Calculated properties

With r2SCAN+U, we obtain for PrCuO$_3$ (Pnma, no. 62) (remark: 4f levels left out) a calculated band-gap energy of 0.8 eV.
With r2SCAN meta-GGA, we obtain for Co$_3$CuN (Pm$\bar{3}$m, no. 221) a site magnetic moment (max.) of 1.57 Bohr magnetons, a magnetization of 1.11 T, an absolute spin polarisation at the Fermi level of 50 % and a magnetic energy difference ΔE = E$_{other}$ − E$_{FM}$ (lowest-energy other order) of 78 meV per magnetic atom.
With r2SCAN meta-GGA, we obtain for SnSi$_6$ (Cmmm, no. 65) a heat of formation of 0.1 eV/atom.
With r2SCAN meta-GGA, we obtain for CuAu-type NiPt a volumetric mass density of 16.06 g/cm^3, an E$_{compound}$ − E$_{competing}$ phases of -14 meV per atom, an atomisation energy per atom of 5.30 eV/atom and an electronic density of states at the Fermi level N(E$_F$) of 1.01 per eV per atom.
Calculations on LiCa6Ni3O12 (C2) with r2SCAN meta-GGA yield a magnetic moment per atom of 0.0 μB/atom.
With r2SCAN meta-GGA, we obtain for SrMn$_3$HfN$_5$ (P4/nmm, no. 129) a site magnetic moment (max.) of 3.30 Bohr magnetons, a magnetization of 0.01 T, an absolute spin polarisation at the Fermi level of 3 % and a magnetic energy difference ΔE = E$_{other}$ − E$_{FM}$ (lowest-energy other order) of -130 meV per magnetic atom.
Calculations on CuAlW$_2$N$_4$(010) surface (Pnnm, no. 58) with r2SCAN meta-GGA yield a workfunction of 4.0 eV.
With r2SCAN+rVV10, we obtain for NaMoGeP$_3$ (P3m1, no. 156) a shear modulus μ of 40 GPa and a Young's modulus of elasticity of 101 GPa.
With DFT (PBEsol), we obtain for VNi8As2 (Immm) a shear modulus μ of 62 GPa and a Young's modulus of elasticity of 168 GPa.
With r2SCAN meta-GGA, we obtain for BaTh3ON4 (R3m) a volumetric mass density of 9.29 g/cm^3, an E$_{compound}$ − E$_{competing}$ phases of 27 meV per atom and an atomisation energy per atom of 6.67 eV/atom.
With r2SCAN meta-GGA, we obtain for CsBiMoSe$_5$ (P2$_1$, no. 4) a heat of formation of -0.7 eV/atom.
With r2SCAN+rVV10, we obtain for Pb5SnO8 (P21212) a heat of formation of -1.4 eV/atom.
Calculations on CuAl2O4 (I41/amd) with spin-polarised G₀W₀@HSE06 (with r2SCAN+U's spin-orbit coupling added) yield a CBM spin splitting (G0W0+SOC, HSE06 starting point) of 0.00 eV, a HSE06+G0W0 band gap with spin-orbit coupling of 4.53 eV and an E(lowest empty d) − E$_{CBM}$ (G₀W₀/HSE06 + SOC) of 0.00 eV.
With r2SCAN meta-GGA, we obtain for Nb$_7$O$_{17}$ (P$\bar{4}$m2, no. 115) a volume per atom of 14 Å^3/atom.
With r2SCAN meta-GGA, we obtain for Mn$_2$Ti$_3$N$_5$ (P4/mmm, no. 123) a volumetric mass density of 5.71 g/cm^3, an E$_{compound}$ − E$_{competing}$ phases of 4 meV per atom, an atomisation energy per atom of 5.85 eV/atom and an electronic density of states at the Fermi level N(E$_F$) of 0.36 per eV per atom.
With r2SCAN meta-GGA, we obtain for Ge$_2$MoO$_7$ (C2, no. 5) a magnetic moment per atom of 0.0 μB/atom.
Calculations on Ca$_4$Ru$_3$VO$_{14}$ (C2, no. 5) with r2SCAN+U yield a B$_0$ of 156 GPa.
With r2SCAN meta-GGA, we obtain for Mg$_2$NbN$_3$ (P$\bar{3}$m1, no. 164) a heat of formation of -1.0 eV/atom.
Calculations on Mn$_2$Pt (I4$_1$/amd, no. 141) with r2SCAN meta-GGA yield a heat of formation of -0.6 eV/atom.
Calculations on the (111) surface of MgCu4Sn (F-43m) with r2SCAN meta-GGA yield a specific surface energy of 1.4 J/m2.
With r2SCAN meta-GGA, we obtain for Li$_2$Zn$_3$P$_2$H$_2$ (P4$_2$/nmc, no. 137) a magnetic moment per atom of 0.0 μB/atom.
Calculations on CuSnO3 (Cc) with r2SCAN+rVV10 yield a site magnetic moment (max.) of 0.65 Bohr magnetons, a magnetization of 0.00 T and a magnetic energy difference ΔE = E$_{other}$ − E$_{FM}$ (lowest-energy other order) of -12 meV per magnetic atom.
Calculations on TcNiSi$_2$ (C2, no. 5) with r2SCAN meta-GGA yield a volumetric mass density of 7.32 g/cm^3, an E$_{compound}$ − E$_{competing}$ phases of 66 meV per atom, an atomisation energy per atom of 5.55 eV/atom and an electronic density of states at the Fermi level N(E$_F$) of 0.31 per eV per atom.
With r2SCAN meta-GGA, we obtain for FeScGaIrO$_6$ (P3m1, no. 156) a volumetric mass density of 6.96 g/cm^3 and an atomisation energy per atom of 5.59 eV/atom.
With r2SCAN+U, we obtain for AlVO3 (P-1) a volumetric mass density of 4.03 g/cm^3 and an E$_{compound}$ − E$_{competing}$ phases of 25 meV per atom.
With r2SCAN meta-GGA, we obtain for Ca$_2$Zr$_2$N$_2$S$_3$ (C2/m, no. 12) a volume per atom of 20 Å^3/atom.
With r2SCAN+rVV10, we obtain for CaY$_2$Te$_4$ (P2/m, no. 10) a B$_0$ of 37 GPa.
Calculations on breyite (CaSiO$_3$) (P$\bar{1}$, no. 2) with r2SCAN meta-GGA yield a shear modulus μ of 43 GPa and a Young's modulus of elasticity of 110 GPa.
With HSE06 hybrid DFT, we obtain for AlGe$_3$N$_5$ (C2/m, no. 12) a magnetic moment per atom of 0.0 μB/atom.
Calculations on Cs3Au3Bi2 (Cmce) with r2SCAN meta-GGA yield a volume per atom of 42 Å^3/atom.
With a photovoltaic cell's simulation (drift-diffusion, with HSE06's gap and AMSET on r2SCAN's bands), we obtain for Cu$_2$GaAl$_3$P$_2$Se$_4$ (C2, no. 5) (light: 638, lifetime: 1, gap: HSE06, bands: semilocal) an optical-to-electrical conversion efficiency under 638 nm laser irradiation of 44.9 %, a V$_{oc}$ under 638 nm laser irradiation of 1.34 V, a zero-bias spectral responsivity (SR) at a laser wavelength of 638 nm of 455 mA/W and a FF (laser, λ = 638 nm) of 74 %.
Calculations on Al2IrO5 (Cmcm) with r2SCAN meta-GGA yield a magnetic moment per atom of 0.0 μB/atom.